Computed values

With DFT-LDA, we obtain for MnPdSe2Te2 in P2/m an atomic volume of 21.7 A^3/atom.